Computed values

## α-quartz SiO$_2$(10$\bar{1}$0) with 7.6 vicinal silanols per nm², etch step (*O)3Si(OH) + HF(g) → (*O)2SiF(OH) + *OH (HF breaking the Si-O back bond, with a neighbouring group of the surface as the proton's relay), 1.31 nm² cell
HSE06-D3(BJ)//r2SCAN+rVV10 results
remark: r2SCAN+rVV10 missed its lab check on barriers
forward barrier from the adsorbed state: 2.27 eV
ΔE$_{TS}$ vs. isolated reactants: 1.63 eV
activation energy of the reverse reaction: 1.70 eV

## monoclinic HfO2 (P21/c), interstitial W, in its lowest form at each charge
r2SCAN meta-GGA results
remark: the supercell may bias an open shell's anisotropy; not checked against measurements
lowest principal value of the force dipole tensor at defect charge q = +1, Fermi level at the top of the valence band (positive when it dilates the crystal): 14.5 eV
intermediate principal double-force moment of the defect (elastic dipole, positive = expansive), charge +1, Fermi level at the top of the valence band: 17.7 eV
highest principal component of the elastic dipole tensor, P$_{max}$ (charge state +1, Fermi level at the valence band maximum, positive for expansion of the host): 27.8 eV

## monolayer of MoS2, then modified (S replaced by 2 O: 11.5 per nm²), recoil ejection of MoO4 from the surface, kick along the outward normal to the group MoO4 as a whole with ligands that it shared with its neighbours, which has 2 Mo-O and 3 O-Mo bonds to the surface and whose Mo lies 1.85 Å below the highest atom, 1.40 nm² cell at 0 K, one trajectory after a recoil of 24.06 eV, the departing fragment being the kicked atoms with any ligands that hung on them, less any that have broken away
r2SCAN molecular dynamics results
restoring force on the departing fragment at 9.73 fs: 6.56 eV/Å
restoring force on the departing fragment at 20.14 fs: 6.71 eV/Å
restoring force on the departing fragment at 30.7 fs: 4.85 eV/Å
restoring force on the departing fragment at 42.78 fs: 3.70 eV/Å
restoring force on the departing fragment at 57.12 fs: 3.84 eV/Å
restoring force on the departing fragment at 69.76 fs: 3.96 eV/Å

## gas-phase reaction In(CF3)Cl2 → In(CF3)Cl + Cl
a collision-limit estimate on CCSD(T)//PBE0-D3(BJ) results
remark: not checked against measurements
common logarithm of an upper bound on the high-pressure-limit rate constant in s⁻¹ at 200 °C: -22.6
common logarithm of an upper bound on the high-pressure-limit rate constant in s⁻¹ at 300 °C: -15.6
common logarithm of an upper bound on the high-pressure-limit rate constant in s⁻¹ at 400 °C: -10.7

## amorphous In-Ga-Zn oxide (In:Ga:Zn = 1:3:2), O atom (bonded to 1 In, 2 Ga and 1 Zn; 2.69 Å from the defect) at an O vacancy holding two H (charge +2; as one H on metal and a hydroxyl; the missing O was bonded to 1 Ga and 3 Zn; nearest metals Zn at 1.8 Å, Zn at 1.9 Å, Ga at 2.2 Å, Zn at 2.9 Å and Ga at 3.3 Å)
r2SCAN meta-GGA results
remark: not checked against measurements; a learned potential made the glass; without the cell's charged background, about 0.2 eV higher per unit of positive charge; with the core hole its sign may differ
O 1s XPS binding energy shift (initial-state approximation) referenced to the mean of all O sites in the defect-free film: 0.02 eV
initial-state oxygen 1s core-electron binding energy minus that of the same atom without the defect: 0.34 eV

## reaction MoO2(acac)2* → MoO2(CH3C(O)CHC(CH2)O)(acac)* + H* on Mo(321) precovered with 5.4 CH3 per nm², 1.67 nm² cell, acac: acetylacetonate
rev-vdW-DF2 results
remark: a stray imaginary mode, so a lower structure may lie near; the layer rearranges into a higher form than its reference, and a lower one may exist; the search may have missed a lower arrangement of the layer
carbon-hydrogen distance in the activated complex (bond being broken): 1.54 Å
magnitude of the TS imaginary frequency with the slab atoms held fixed: 1038 1/cm
q$_{ads}$(TS), net Bader charge: -3.55 e
ΔZPE‡ (forward): -0.17 eV

## Ge(100)-(2×1) with H-Ge-Ge-H surface dimers, reaction Ge-H* + SiH3(NiPr2) → Ge-SiH3* + HNiPr2 (ligand exchange on a hydrogen-ended surface), 1.28 nm² cell
HSE06-D3(BJ)//r2SCAN+rVV10 results
remark: not checked against measurements
energy barrier from a local minimum to a saddle point, largest along the path: 0.52 eV
energy of the transition state above the separated reactants: -0.08 eV
backward barrier, largest climb from a minimum to a saddle: 0.55 eV

## Zr at an Ru site in a-Ru$_{50}$Zr$_{50}$, mean over sites
r2SCAN meta-GGA results
remark: this method missed its lab check; a learned potential made the glass; only 1 site gave a value; sites were chosen for an easy hop of the host's atom
activation energy of the vacancy hop relative to that of Ru itself (difference in barriers minus vacancy binding): -0.17 eV